Relaxed structures from a DFT study of a Ga vacancy near the interface of Al2O3 on As-terminated In0.5Ga0.5As(001)

They can include metastable forms and reference structures, such as a clean host or a free molecule. Learned potentials proposed many of the starting structures, and made any amorphous part.

A periodic cell (Al58As56Ga23H4In24O81, charge -3), relaxed in r2SCAN:
246
Lattice="11.849 0 0 0 11.7451 0 -0.5169 -0.4714 31.2563" pbc="T T T"
As 0.954 0.777 0.238
As 7.932 2.089 0.199
As 4.149 4.759 0.24
As 8.121 7.758 0.269
As 10.665 4.881 0.436
H 5.255 5.786 0.425
As 0.681 6.548 0.515
As 3.477 9.385 0.631
As 9.599 9.728 0.651
In -0.027 2.792 1.594
In 5.796 8.75 1.583
Ga 2.666 11.501 1.621
In 5.745 2.979 1.689
Ga 8.524 0.044 1.751
Ga 2.633 5.761 1.937
Ga 9.014 5.981 1.894
In 11.697 8.655 1.913
As 4.128 1.343 3.04
As 10.086 1.423 3.136
As 7.398 4.453 3.146
As 4.192 7.235 3.23
As 7.259 10.217 3.238
As 1.429 4.161 3.34
As 1.408 10.177 3.335
As 10.146 7.33 3.551
Ga 8.701 2.87 4.628
In 5.671 -0.036 4.695
Ga 2.868 2.764 4.72
In 5.728 5.756 4.745
Ga 2.816 8.689 4.734
In 11.6 11.666 4.716
In 11.729 5.692 4.836
Ga 8.662 8.798 4.818
As 7.335 1.41 6.141
As 1.436 1.342 6.178
As 4.189 4.234 6.22
As 10.031 4.269 6.214
As 1.464 7.235 6.228
As 7.297 7.274 6.216
As 4.139 10.198 6.203
As 10.055 10.225 6.256
Ga 2.775 -0.107 7.704
Ga 8.69 -0.041 7.678
In 5.781 2.811 7.745
In 11.692 2.825 7.676
Ga 2.806 5.739 7.669
Ga 8.678 5.795 7.68
In 5.726 8.74 7.728
In 11.683 8.712 7.708
As 10.082 1.379 9.143
As 1.417 4.323 9.144
As 4.137 7.204 9.136
As 4.144 1.351 9.19
As 7.338 4.347 9.189
As 10.059 7.239 9.156
As 1.421 10.189 9.188
As 7.346 10.231 9.151
Ga 8.755 2.876 10.625
Ga 2.786 8.657 10.635
Ga 8.702 8.748 10.638
In -0.162 -0.05 10.677
In 5.764 -0.097 10.707
Ga 2.776 2.866 10.651
In 5.674 5.761 10.704
In 11.638 5.753 10.664
As 1.426 1.439 12.134
As 7.361 1.48 12.081
As 1.376 7.227 12.114
As 7.309 7.263 12.076
As 4.198 10.067 12.074
As 10.09 10.21 12.107
As 10.128 4.237 12.174
As 4.105 4.273 12.196
Ga 2.956 -0.048 13.461
Ga 8.751 0.038 13.528
Ga 8.645 5.735 13.495
In -0.164 8.743 13.628
In 5.727 2.77 13.733
Ga 2.662 5.738 13.664
In 5.77 8.67 13.712
In -0.08 2.857 13.826
As 9.889 7.277 14.91
As 1.482 10.336 14.9
As 7.375 10.384 14.953
As 3.964 1.446 15.08
As 7.287 4.449 15.115
As 4.072 7.111 15.072
As 10.097 1.379 15.193
As 1.368 4.41 15.421
Ga 2.867 8.874 16.338
In 5.57 -0.064 16.44
Ga 8.758 8.919 16.38
Ga 8.652 2.959 16.536
In 11.384 5.917 16.521
In -0.065 -0.113 16.676
In 5.532 5.657 16.824
As 0.738 8.037 17.543
As 6.603 8.014 17.53
As 4.494 3.389 17.712
H 8.449 0.359 17.81
As 1.984 1.105 17.757
As 7.331 1.38 17.868
Al 2.144 3.601 17.869
As 4.698 9.628 17.894
As 10.667 9.568 17.967
As 9.97 4.491 18.258
H 1.037 7.725 18.995
O 1.413 4.463 19.405
Al -0.146 3.631 19.821
O 6.927 5.938 19.846
O 9.573 11.441 19.766
Al 4.424 2.211 19.938
Al 6.934 7.872 19.929
O 4.732 0.505 19.951
O -0.042 1.855 20.039
Al 8.668 5.729 19.972
Al 1.557 0.964 20.129
O 6.92 9.649 20.191
Al 7.385 1.771 20.362
O 8.813 7.508 20.391
Al 10.356 0.992 20.519
O 9.118 2.296 20.515
O 3.99 5.109 20.589
Al 8.299 10.664 20.582
Al 5.599 10.911 20.557
O 6.003 2.867 20.668
O 2.753 2.17 20.781
Al 2.321 5.601 20.787
Al 5.523 5.754 20.904
O 7.123 0.16 21.071
O 5.524 7.546 21.127
O 1.093 -0.288 21.243
O 2.685 7.403 21.299
O 0.434 6.273 21.424
O 11.159 3.774 21.567
O 8.8 4.968 21.595
Al 9.861 8.228 21.668
O -0.281 8.762 21.849
Al 4.125 8.315 21.941
O 9.155 9.853 21.908
O 4.655 10.113 21.932
Al 9.318 3.306 21.979
O 10.489 0.698 22.302
O 1.998 4.588 22.273
Al 1.153 7.679 22.268
Al 2.7 2.98 22.361
Al 6.052 3.33 22.42
Al 0.644 10.263 22.362
O 7.71 2.53 22.53
Al 0.263 4.928 22.512
O 6.307 5.134 22.453
O 4.403 2.772 22.722
Al 7.958 5.882 22.91
O 9.276 7.171 23
O 1.959 9.267 22.972
Al 9.741 10.883 23.217
Al 11.431 1.859 23.285
O 1.28 2.376 23.289
Al 4.751 11.003 23.536
O 10.044 2.939 23.638
O 4.127 7.715 23.675
O 5.854 0.73 23.811
O 11.421 10.674 23.815
O 8.433 0.035 23.971
Al 7.425 1.517 23.983
O 1.309 7.126 24.008
O 3.486 0.521 24.115
O -0.363 5.087 24.222
O 7.103 7.029 24.272
O 6.091 9.968 24.308
Al 4.572 1.998 24.405
O 6.232 3.106 24.381
O 8.369 4.856 24.369
Al 2.589 8.485 24.501
Al 8.795 7.726 24.63
O 9.023 9.45 24.553
O 3.195 3.279 24.81
Al 9.994 4.255 24.83
Al 5.396 7.17 24.755
O 3.725 9.958 24.817
Al 7.659 10.461 24.898
O -0.053 1.439 24.998
Al 6.723 4.654 25.067
Al 1.575 2.438 25.172
O 5.14 5.469 25.266
Al 0.877 5.921 25.287
Al -0.119 -0.259 25.352
Al 2.994 -0.294 25.648
O 7.929 1.642 25.795
Al 3.651 4.605 25.845
Al 5.273 9.836 25.93
O 1.334 10.745 25.934
O 2.535 5.899 25.97
O 9.55 6.973 25.972
O 0.946 3.75 26.211
O 2.406 1.283 26.314
O 4.928 1.966 26.277
O 5.295 8.081 26.297
O 2.196 8.421 26.266
O 9.885 3.455 26.406
O 10.334 0.019 26.45
Al 9.558 1.657 26.543
O 7.061 10.259 26.548
Al 6.564 2.356 26.672
O 6.849 4.122 26.735
O 0.317 6.646 26.843
O 4.382 11.087 26.857
Al 10.643 7.502 27.193
O 11.151 9.212 27.255
Al 1.133 9.545 27.3
Al 2.148 6.98 27.434
Al 3.499 2.038 27.503
O 3.494 3.861 27.512
Al 10.614 10.795 27.946
Al 1.103 3.674 27.957
Al 5.21 7.62 28.033
Al 9.694 3.713 28.231
Al 7.654 10.039 28.207
O 9.387 1.936 28.326
Al 6.766 4.839 28.335
O 3.834 6.537 28.272
O 6.895 2.043 28.365
O 6.591 6.575 28.421
O 8.342 8.49 28.408
O 0.439 11.11 28.387
O 1.813 2.142 28.619
O 1.783 8.445 28.625
Al 4.735 11.227 28.609
O 11.34 4.106 28.677
O 8.48 4.915 28.75
O 1.667 5.299 28.726
O 9.033 11.119 28.666
O 10.355 6.77 28.814
O 4.705 9.158 28.78
O 4.433 1.339 28.894
Al 3.608 4.906 29
O 6.531 11.201 28.974
Al 8.001 0.829 29.131
Al 8.439 6.869 29.063
O 5.438 4.105 29.232
O 2.961 11.04 29.172
Al 1.533 0.464 29.316
Al -0.096 5.723 29.361
Al 5.678 2.349 29.641
Al 3.058 9.278 29.561
H 9.498 9.465 30.476

A periodic cell (Al58As56Ga23H4In24O81, charge -2, net moment 1 μB), relaxed in r2SCAN:
246
Lattice="11.849 0 0 0 11.7451 0 -0.5169 -0.4714 31.2563" pbc="T T T"
As 0.961 0.783 0.242
As 7.944 2.082 0.16
As 4.178 4.78 0.228
H 5.282 5.819 0.348
As 8.137 7.776 0.271
As 10.751 4.975 0.452
As 0.773 6.639 0.531
As 3.502 9.415 0.637
As 9.626 9.743 0.644
In 0.021 2.839 1.574
In 5.827 8.789 1.583
Ga 2.703 11.543 1.616
Ga 8.555 0.079 1.733
In 5.784 3.032 1.679
Ga 2.697 5.81 1.944
Ga 9.056 6.038 1.901
In 11.732 8.719 1.93
As 4.167 1.399 3.036
As 10.123 1.475 3.113
As 7.447 4.498 3.137
As 4.242 7.286 3.239
As 7.295 10.264 3.231
As 1.473 4.209 3.332
As 1.452 10.236 3.344
As 10.187 7.383 3.56
Ga 8.749 2.922 4.619
In 5.713 0.022 4.687
In 11.642 -0.006 4.707
Ga 2.912 2.826 4.721
In 5.785 5.812 4.742
Ga 2.861 8.747 4.736
In -0.071 5.744 4.832
Ga 8.704 8.862 4.817
As 7.374 1.473 6.135
As 1.476 1.411 6.179
As 4.228 4.313 6.222
As 10.072 4.331 6.21
As 1.503 7.3 6.228
As 7.339 7.339 6.218
As 4.18 10.265 6.204
As 10.096 10.299 6.252
Ga 2.816 -0.034 7.701
Ga 8.733 0.035 7.675
In -0.113 2.899 7.672
In 5.824 2.888 7.731
Ga 2.85 5.825 7.678
Ga 8.724 5.864 7.673
In -0.123 8.789 7.699
In 5.77 8.813 7.724
As 10.126 1.458 9.146
As 1.458 4.402 9.143
As 10.098 7.321 9.147
As 7.385 10.309 9.149
As 4.182 1.438 9.181
As 7.379 4.421 9.185
As 4.171 7.307 9.156
As 1.458 10.269 9.189
Ga 2.819 2.952 10.645
Ga 8.799 2.96 10.619
In -0.168 5.843 10.647
Ga 8.748 8.835 10.628
In -0.121 0.03 10.677
In 5.805 -0.004 10.687
In 5.718 5.846 10.689
Ga 2.821 8.769 10.662
As 1.452 1.546 12.137
As 7.415 1.55 12.074
As 1.404 7.314 12.117
As 7.348 7.356 12.061
As 4.215 10.229 12.103
As 10.132 10.292 12.113
As 10.168 4.334 12.165
As 4.144 4.366 12.191
Ga 2.945 0.1 13.518
Ga 8.799 0.118 13.536
Ga 8.697 5.843 13.475
In -0.123 8.834 13.637
In 5.78 2.857 13.686
Ga 2.68 5.814 13.655
In 5.811 8.793 13.66
In -0.06 2.956 13.823
As 9.937 7.358 14.924
As 1.508 10.438 14.934
As 4.069 7.277 14.999
As 7.42 10.452 14.953
As 4.036 1.599 15.119
As 7.348 4.52 15.07
As 10.142 1.46 15.206
As 1.411 4.47 15.435
In 5.587 -0.015 16.399
Ga 2.879 8.968 16.372
Ga 8.802 8.997 16.396
Ga 8.698 3.043 16.526
In 11.425 5.978 16.529
In 5.56 5.81 16.603
In -0.013 -0.01 16.721
As 6.632 8.072 17.533
As 0.77 8.104 17.558
H 8.421 0.417 17.747
As 2.075 1.129 17.833
As 7.319 1.456 17.798
Al 2.181 3.617 17.887
As 4.585 3.734 17.913
As 4.751 9.712 17.916
As 10.707 9.645 17.995
As 9.994 4.523 18.243
H 1.09 7.804 19.007
O 1.415 4.422 19.438
O 9.519 11.43 19.75
Al -0.165 3.607 19.818
O 6.896 5.883 19.809
Al 6.907 7.814 19.926
O -0.11 1.83 19.999
Al 8.639 5.685 19.957
O 4.563 0.459 20.246
Al 1.493 0.967 20.172
Al 7.366 1.731 20.239
O 6.897 9.578 20.236
O 8.78 7.457 20.385
Al 10.309 0.967 20.524
O 9.07 2.277 20.507
Al 5.548 10.83 20.549
O 3.963 4.974 20.631
Al 8.263 10.624 20.566
Al 4.344 2.088 20.684
O 6.032 2.827 20.698
Al 2.289 5.501 20.83
Al 5.496 5.677 20.874
O 7.078 0.136 20.977
O 2.561 2.16 21.005
O 5.478 7.464 21.09
O 0.979 11.42 21.21
O 2.673 7.309 21.291
O 0.415 6.222 21.414
O 11.119 3.757 21.547
O 8.753 4.933 21.583
Al 9.832 8.178 21.655
O -0.309 8.716 21.834
Al 4.103 8.237 21.933
O 9.135 9.809 21.885
O 4.657 10.005 21.944
Al 9.297 3.282 21.972
Al 1.134 7.645 22.225
O 10.401 0.681 22.318
Al 0.618 10.217 22.339
Al 6.115 3.304 22.449
O 1.931 4.544 22.375
O 6.276 5.103 22.438
O 4.404 2.631 22.543
Al 0.189 4.906 22.522
O 7.738 2.507 22.602
Al 2.601 2.948 22.642
Al 7.916 5.855 22.898
O 1.96 9.239 22.913
O 9.261 7.116 22.989
Al 9.716 10.812 23.205
Al 11.29 1.788 23.386
O 1.14 2.247 23.437
Al 4.755 10.92 23.52
O 10.021 2.98 23.646
O 4.093 7.657 23.664
O 5.861 0.675 23.767
O 11.406 10.655 23.794
O 8.42 -0.055 23.981
Al 7.445 1.427 23.97
O 1.262 7.153 23.976
O 3.493 0.457 24.081
O -0.401 5.097 24.235
O 7.074 7.015 24.249
O 6.115 3.09 24.328
O 6.088 9.924 24.326
Al 4.596 1.898 24.381
O 8.298 4.831 24.363
Al 2.566 8.459 24.471
O 9.031 9.375 24.545
O 3.148 3.207 24.635
Al 8.785 7.655 24.626
Al 5.368 7.126 24.742
Al 9.938 4.294 24.85
O 3.712 9.902 24.801
Al 7.668 10.376 24.928
O -0.331 1.388 25.148
Al 6.663 4.601 25.06
Al 1.473 2.354 25.24
O 5.086 5.423 25.233
Al 0.822 5.988 25.243
Al -0.209 -0.371 25.388
Al 2.977 -0.36 25.62
O 7.952 1.639 25.738
Al 3.59 4.533 25.765
O 2.467 5.82 25.912
O 9.559 6.874 25.946
Al 5.265 9.779 25.939
O 1.301 10.696 25.914
O 4.924 1.905 26.234
O 2.175 8.363 26.239
O 2.397 1.225 26.273
O 0.913 3.632 26.264
O 5.275 8.022 26.287
Al 9.662 1.6 26.433
O 9.857 3.456 26.392
O 10.225 -0.166 26.46
O 7.054 10.184 26.567
Al 6.573 2.287 26.656
O 6.808 4.06 26.714
O 0.298 6.61 26.834
O 4.363 11.037 26.839
Al 10.61 7.427 27.212
O 11.141 9.129 27.273
Al 1.117 9.481 27.296
O 3.49 3.793 27.428
Al 2.119 6.915 27.413
Al 3.489 1.975 27.488
Al 1.056 3.591 27.996
Al 5.18 7.547 28.018
Al 10.582 10.699 27.977
O 9.413 1.846 28.241
Al 9.663 3.637 28.198
O 3.799 6.46 28.221
Al 7.644 9.962 28.234
O 6.907 1.971 28.337
Al 6.737 4.773 28.32
O 6.563 6.51 28.427
O 8.354 8.407 28.375
O 0.416 11.053 28.375
O 1.828 2.067 28.603
O 1.783 8.386 28.609
Al 4.725 11.166 28.597
O 11.3 4.012 28.709
O 1.641 5.197 28.733
O 9.021 11.03 28.73
O 8.445 4.829 28.752
O 10.33 6.676 28.821
O 4.686 9.089 28.76
O 4.437 1.276 28.861
Al 3.579 4.826 28.95
O 6.512 11.132 28.972
Al 8.034 0.779 29.101
Al 8.42 6.798 29.078
O 2.946 10.982 29.144
O 5.404 4.018 29.19
Al 1.521 0.398 29.313
Al -0.154 5.618 29.435
Al 5.687 2.273 29.616
Al 3.046 9.224 29.552
H 9.546 9.453 30.473

A periodic cell (Al58As56Ga23H4In24O81, charge -1), relaxed in r2SCAN:
246
Lattice="11.849 0 0 0 11.7451 0 -0.5169 -0.4714 31.2563" pbc="T T T"
As 0.929 0.796 0.215
As 7.91 2.087 0.189
As 4.146 4.771 0.214
As 8.106 7.786 0.249
As 10.686 4.954 0.423
H 5.254 5.804 0.352
As 0.711 6.615 0.503
As 3.461 9.424 0.631
As 9.585 9.754 0.639
In 11.816 2.837 1.561
In 5.782 8.789 1.576
Ga 2.651 11.55 1.608
Ga 8.513 0.075 1.749
In 5.728 3.027 1.698
Ga 2.642 5.807 1.918
Ga 9.009 6.035 1.882
In 11.688 8.71 1.908
As 4.098 1.405 3.041
As 10.076 1.479 3.112
As 7.391 4.508 3.134
As 4.181 7.285 3.219
As 7.239 10.264 3.227
As 1.413 4.218 3.311
As 1.393 10.238 3.328
As 10.133 7.386 3.544
Ga 8.692 2.928 4.609
In 5.653 0.024 4.676
In 11.583 -0.01 4.703
Ga 2.839 2.847 4.716
In 5.715 5.817 4.734
Ga 2.8 8.748 4.719
In 11.719 5.746 4.817
Ga 8.647 8.864 4.806
As 7.31 1.481 6.122
As 1.394 1.439 6.167
As 4.144 4.336 6.224
As 10.008 4.343 6.2
As 1.434 7.309 6.217
As 7.266 7.353 6.203
As 4.111 10.274 6.185
As 10.021 10.31 6.25
Ga 8.649 5.875 7.65
Ga 2.747 -0.003 7.658
Ga 8.655 0.046 7.675
In 5.75 2.9 7.702
In 11.645 2.906 7.681
Ga 2.766 5.849 7.69
In 5.7 8.831 7.71
In 11.65 8.791 7.682
As 10.003 7.338 9.13
As 1.376 10.321 9.131
As 4.126 1.44 9.158
As 10.015 1.479 9.169
As 1.374 4.404 9.153
As 7.298 4.43 9.157
As 4.097 7.347 9.159
As 7.294 10.333 9.161
In 11.642 0.031 10.65
Ga 2.769 2.944 10.612
Ga 8.654 2.968 10.643
In 11.553 5.836 10.628
Ga 8.655 8.846 10.622
Ga 2.741 8.871 10.606
In 5.731 0.032 10.713
In 5.659 5.862 10.653
As 1.292 7.416 11.96
As 1.36 1.565 12.101
As 4.064 4.405 12.145
As 7.251 7.373 12.066
As 4.13 10.293 12.147
As 10.02 10.335 12.1
As 7.272 1.591 12.191
As 9.999 4.355 12.168
Ga 2.533 5.929 13.449
Ga 2.723 0.085 13.527
Ga 8.532 5.843 13.532
In 11.587 8.8 13.548
Ga 8.749 0.157 13.591
In -0.133 3.039 13.735
In 5.72 8.794 13.673
In 5.679 3.055 13.776
As 3.993 7.231 14.927
As 9.904 7.282 14.917
As 1.385 10.343 14.891
As 7.419 10.389 14.956
As 1.504 4.504 15.132
As 4.069 1.454 15.217
As 10.177 1.484 15.238
As 7.194 4.596 15.287
Ga 2.835 8.92 16.316
In 11.542 5.88 16.389
Ga 8.721 8.841 16.407
In 5.677 -0.148 16.499
Ga 8.706 3.056 16.539
In -0.097 -0.203 16.736
In 5.111 5.733 16.833
As 2.623 2.255 17.14
As 0.744 8.024 17.525
As 6.533 7.952 17.481
H 8.394 0.458 17.796
As 7.301 1.499 17.838
As 4.685 9.629 17.937
As 10.622 9.483 17.999
As 2.217 0.079 18.107
As 10.137 4.505 18.21
Al 3.322 4.293 18.627
H 1.077 7.686 18.964
O 1.644 4.519 19.5
O 9.608 -0.291 19.691
O 6.998 5.803 19.717
Al 0.034 3.635 19.752
Al 6.995 7.778 19.837
O 0.048 1.831 19.888
Al 8.747 5.648 19.913
O 6.995 9.539 20.176
O 4.575 0.312 20.318
Al 1.573 0.892 20.262
Al 7.443 1.728 20.287
O 3.992 5.02 20.253
Al 10.419 0.991 20.446
O 9.165 2.284 20.448
O 8.834 7.42 20.352
Al 8.356 10.616 20.486
Al 5.637 10.731 20.542
O 6.002 2.781 20.641
Al 5.587 5.638 20.738
Al 4.408 1.902 20.807
O 7.143 0.097 20.933
Al 2.296 5.614 20.87
O 2.641 2.157 20.988
O 5.552 7.401 21.024
O 2.76 7.322 21.328
O 1.001 -0.253 21.41
O 0.519 6.2 21.447
O 11.251 3.739 21.488
O 8.822 4.905 21.557
Al 9.866 8.169 21.63
O -0.267 8.686 21.84
O 9.194 9.813 21.833
Al 9.395 3.264 21.923
Al 4.227 8.187 21.941
O 4.756 9.931 21.955
O 10.448 0.683 22.252
O 6.293 5.071 22.326
Al 1.182 7.646 22.277
Al 6.168 3.288 22.41
O 2.122 4.609 22.364
Al 0.62 10.189 22.413
O 7.772 2.452 22.489
O 4.465 2.609 22.54
Al 0.319 4.838 22.535
Al 2.685 2.984 22.647
Al 7.958 5.824 22.861
O 9.27 7.11 22.955
O 1.967 9.223 22.966
Al 9.728 10.827 23.166
Al 11.381 1.76 23.315
O 1.162 2.429 23.352
Al 4.793 10.893 23.514
O 10.077 2.932 23.598
O 5.892 0.665 23.738
O 4.154 7.631 23.669
O 11.377 10.614 23.813
Al 7.466 1.443 23.949
O 8.455 -0.033 23.969
O 1.319 7.107 23.997
O 3.524 0.445 24.056
O -0.349 5.055 24.213
O 7.1 6.946 24.231
O 6.201 3.076 24.278
O 8.35 4.78 24.32
O 6.124 9.919 24.324
Al 4.637 1.878 24.385
Al 2.614 8.433 24.494
O 9.024 9.368 24.507
O 3.208 3.2 24.604
Al 8.801 7.648 24.596
Al 9.993 4.231 24.819
Al 5.409 7.095 24.763
O 3.753 9.891 24.795
Al 7.695 10.392 24.918
O -0.092 1.324 25.012
Al 6.726 4.581 25.064
Al 1.499 2.343 25.195
O 5.133 5.383 25.224
Al 0.865 5.931 25.262
Al -0.16 -0.376 25.377
Al 3.006 -0.367 25.611
O 7.92 1.61 25.753
Al 3.627 4.516 25.766
O 2.52 5.815 25.919
O 9.579 6.878 25.917
Al 5.301 9.777 25.939
O 1.342 10.677 25.905
O 2.44 1.231 26.242
O 4.943 1.921 26.216
O 0.958 3.654 26.214
O 5.32 8.017 26.288
O 2.222 8.354 26.253
O 9.882 3.398 26.379
O 10.288 -0.067 26.456
Al 9.55 1.594 26.536
O 7.083 10.209 26.558
Al 6.57 2.276 26.695
O 6.847 4.042 26.717
O 0.32 6.609 26.821
O 4.396 11.042 26.829
Al 10.629 7.442 27.178
O 11.15 9.156 27.223
Al 1.14 9.477 27.29
O 3.505 3.787 27.428
Al 2.147 6.906 27.423
Al 3.49 1.97 27.488
Al 1.087 3.608 27.958
Al 5.202 7.556 28.027
Al 10.604 10.722 27.96
Al 9.686 3.655 28.217
O 3.83 6.464 28.226
Al 7.663 9.972 28.224
O 9.378 1.879 28.307
Al 6.758 4.781 28.32
O 6.893 1.959 28.366
O 6.586 6.517 28.412
O 8.371 8.419 28.354
O 0.436 11.049 28.359
O 1.83 2.07 28.569
O 1.782 8.378 28.61
Al 4.733 11.16 28.596
O 11.332 4.039 28.671
O 8.469 4.851 28.732
O 1.666 5.223 28.696
O 9.033 11.057 28.694
O 10.348 6.699 28.789
O 4.689 9.098 28.754
O 4.44 1.277 28.856
Al 3.608 4.831 28.95
O 6.525 11.125 28.981
Al 8.44 6.815 29.066
O 2.951 10.985 29.128
Al 8.001 0.765 29.159
O 5.418 4.031 29.183
Al 1.525 0.404 29.305
Al -0.12 5.654 29.387
Al 5.67 2.285 29.643
Al 3.043 9.228 29.552
H 9.499 9.486 30.468

A periodic cell (Al58As56Ga23H4In24O81, charge -1), relaxed in r2SCAN:
246
Lattice="11.849 0 0 0 11.7451 0 -0.5169 -0.4714 31.2563" pbc="T T T"
As 8.039 2.006 0.221
As 4.122 4.8 0.214
As 0.951 0.75 0.262
H 5.28 5.78 0.322
As 8.138 7.731 0.252
As 10.78 4.979 0.437
As 0.799 6.671 0.537
As 3.53 9.414 0.645
As 9.654 9.714 0.614
In 0.035 2.835 1.56
In 5.796 2.984 1.566
In 5.867 8.778 1.558
Ga 2.729 11.541 1.623
Ga 8.667 0.053 1.724
Ga 2.709 5.855 1.945
Ga 9.053 6.002 1.87
In 11.744 8.735 1.925
As 4.201 1.393 3.011
As 10.185 1.474 3.138
As 7.455 4.441 3.084
As 4.29 7.293 3.231
As 7.356 10.248 3.201
As 1.506 4.209 3.3
As 1.488 10.226 3.347
As 10.201 7.354 3.525
In 5.766 0.011 4.632
Ga 8.788 2.919 4.596
In 11.704 0 4.713
Ga 2.952 2.825 4.679
In 5.843 5.795 4.696
Ga 2.913 8.746 4.723
In -0.04 5.734 4.792
Ga 8.739 8.844 4.784
As 7.417 1.452 6.104
As 1.537 1.426 6.174
As 4.27 4.309 6.181
As 10.116 4.333 6.195
As 1.547 7.279 6.194
As 7.388 7.321 6.196
As 4.244 10.269 6.18
As 10.135 10.284 6.221
Ga 8.774 0.019 7.635
In -0.07 2.906 7.646
Ga 2.901 5.809 7.633
Ga 8.79 5.867 7.641
In -0.081 8.769 7.64
Ga 2.886 -0.026 7.654
In 5.868 2.88 7.666
In 5.834 8.814 7.683
As 10.166 1.444 9.114
As 1.517 4.396 9.132
As 7.435 4.398 9.13
As 4.231 7.298 9.112
As 10.152 7.327 9.132
As 1.51 10.265 9.114
As 7.448 10.299 9.144
As 4.261 1.428 9.155
In -0.082 -0.012 10.598
Ga 2.885 2.918 10.583
Ga 8.827 2.938 10.564
In -0.106 5.856 10.608
In 5.816 5.851 10.603
Ga 2.873 8.78 10.552
Ga 8.829 8.845 10.617
In 5.885 0.007 10.666
As 7.424 7.348 12.032
As 1.438 7.415 12.049
As 4.277 10.198 12.04
As 1.488 1.499 12.063
As 7.515 1.52 12.111
As 10.197 4.322 12.087
As 4.225 4.375 12.1
As 10.205 10.314 12.139
Ga 2.881 -0.043 13.384
Ga 8.791 5.847 13.421
Ga 2.776 5.897 13.42
Ga 8.963 0.152 13.619
In 5.925 2.992 13.591
In 5.899 8.802 13.599
In -0.107 2.871 13.677
In -0.051 8.887 13.678
As 4.29 1.334 14.842
As 4.13 7.288 14.89
As 10.075 7.293 14.921
As 7.564 10.383 14.94
As 1.462 4.509 15.037
As 7.484 4.53 15.065
As 1.586 10.474 15.072
As 10.403 1.37 15.376
As 2.724 2.667 16.259
Ga 2.98 8.905 16.342
In 5.765 -0.15 16.409
Ga 8.953 8.925 16.406
Ga 8.862 3.004 16.454
In 5.62 5.838 16.462
In -0.269 5.9 16.525
In 0.446 -0.1 17.238
As 4.524 3.637 17.547
As 6.69 8.04 17.505
As 0.902 8.012 17.591
As 7.367 1.497 17.732
H 8.467 0.454 17.768
As 4.809 9.648 17.93
As 10.807 9.488 18.081
As 10.013 4.554 18.244
H 1.277 7.653 19.017
Al 2.947 3.876 19.273
O 9.537 -0.297 19.721
O 1.363 4.582 19.712
Al 1.425 0.855 19.777
O -0.084 1.896 19.844
Al -0.21 3.685 19.843
O 6.832 5.808 19.768
Al 8.594 5.641 19.949
Al 6.885 7.762 19.894
O 2.69 2.257 20.093
Al 7.366 1.701 20.16
O 4.406 0.21 20.291
O 6.915 9.505 20.256
O 8.715 7.402 20.394
Al 10.332 1.007 20.46
O 9.051 2.28 20.502
O 3.766 5.04 20.472
Al 8.269 10.61 20.501
Al 5.544 10.694 20.535
Al 4.32 1.825 20.706
O 5.929 2.682 20.659
Al 5.411 5.653 20.802
O 7.034 0.1 20.858
Al 2.09 5.742 20.979
O 5.389 7.416 21.035
O 1.056 -0.213 21.123
O 2.594 7.418 21.369
O 0.33 6.313 21.539
O 11.112 3.75 21.589
O 8.687 4.896 21.587
Al 9.799 8.18 21.623
O -0.349 8.816 21.793
O 9.101 9.817 21.85
Al 9.244 3.253 21.998
Al 4.096 8.227 21.978
O 4.678 9.939 21.987
O 10.457 0.72 22.246
O 6.153 5.042 22.342
Al 1.037 7.781 22.325
Al 0.606 10.338 22.274
O 4.187 2.611 22.383
Al 6.024 3.241 22.4
O 1.925 4.719 22.481
O 7.674 2.497 22.593
Al 0.112 4.94 22.593
Al 7.84 5.84 22.886
Al 2.651 3.244 22.974
O 9.239 7.094 22.96
O 1.887 9.338 22.966
Al 9.689 10.798 23.183
Al 11.338 1.833 23.317
O 1.181 2.394 23.376
Al 4.72 10.904 23.534
O 5.8 0.702 23.679
O 9.995 2.954 23.663
O 4.042 7.642 23.689
O 11.372 10.669 23.749
O 8.406 -0.035 23.959
Al 7.391 1.412 23.962
O 1.173 7.244 24.031
O 3.465 0.447 24.121
O 5.966 3.092 24.246
O 7.025 7.032 24.154
O 11.377 5.112 24.283
O 6.077 9.977 24.346
O 8.205 4.793 24.357
Al 4.571 1.844 24.485
Al 2.517 8.507 24.524
O 9.01 9.383 24.499
Al 8.754 7.657 24.585
O 3.201 3.251 24.687
Al 5.343 7.126 24.753
O 3.704 9.896 24.82
Al 9.867 4.268 24.878
Al 7.668 10.389 24.935
O -0.153 1.321 25
Al 6.587 4.518 25.087
Al 1.395 2.282 25.279
O 5.062 5.429 25.266
Al 0.737 6.061 25.277
Al -0.213 11.359 25.353
Al 2.957 -0.381 25.668
O 7.812 1.598 25.761
Al 3.557 4.583 25.861
O 2.378 5.816 25.91
O 9.505 6.882 25.92
O 1.282 10.671 25.909
Al 5.271 9.785 25.966
O 2.4 1.221 26.292
O 4.891 1.883 26.279
O 0.874 3.585 26.272
O 5.282 8.027 26.283
O 2.16 8.36 26.287
O 10.225 -0.073 26.428
O 9.776 3.393 26.403
Al 9.468 1.584 26.534
O 7.063 10.183 26.568
O 6.746 3.995 26.735
Al 6.504 2.23 26.796
O 0.216 6.663 26.848
O 4.363 11.037 26.854
Al 10.506 7.465 27.236
O 11.082 9.168 27.243
Al 1.073 9.479 27.324
O 3.442 3.789 27.467
Al 2.037 6.898 27.47
Al 3.428 1.97 27.566
Al 1.018 3.598 28.005
Al 5.135 7.539 28.016
Al 10.557 10.741 27.959
O 3.756 6.448 28.187
Al 7.637 9.928 28.238
O 9.321 1.839 28.299
Al 9.616 3.618 28.25
Al 6.688 4.766 28.337
O 8.364 8.37 28.315
O 6.521 6.505 28.405
O 0.387 11.067 28.358
O 6.845 1.942 28.458
O 1.792 2.066 28.618
O 1.714 8.38 28.643
Al 4.693 11.143 28.629
O 11.26 4.002 28.697
O 8.398 4.817 28.744
O 1.581 5.23 28.703
O 4.636 9.078 28.746
O 8.99 11.026 28.695
O 10.276 6.664 28.827
O 4.405 1.261 28.907
Al 3.54 4.844 28.993
O 6.487 11.079 28.988
Al 8.381 6.784 29.098
O 2.901 10.965 29.123
Al 7.959 0.718 29.207
O 5.355 4.021 29.193
Al 1.485 0.387 29.343
Al -0.233 5.603 29.483
Al 3.001 9.21 29.568
Al 5.608 2.293 29.744
H 9.627 9.413 30.455
